Simulation summary

GaP (F-43m) with Sn on 1.56% of the Ga sites (3.9×10²⁰ cm⁻³), periodic array of neutral dopants, at the undoped r2SCAN lattice, no spin-orbit coupling by r2SCAN (remark: not checked against measurements) => undoped-host L-valley offset E$_L$ − E$_c$ 0.184 eV, change with doping in the height of the L valley above the conduction band edge 0.003 eV, energy of the Γ valley above the CBM (undoped) 0.486 eV, dopant-induced change in the offset of the zone-center conduction valley from the band edge -0.032 eV
intact O$_2$ molecule in the interstitial space of amorphous In–Ga–Zn oxide (In/Ga/Zn = 2/1/2) by HSE06 (remark: a learned potential made the glass; not checked against measurements; it may sooner change its charge at most sites; a lower hop is often missed; one hop doesn't show how mobile it is; the sites that gave a value needn't be typical) => standard deviation across sites adjoining voids of the lowest barrier height ΔE‡ for one-step relocation of O$_2$ (net charge 0) 0.67 eV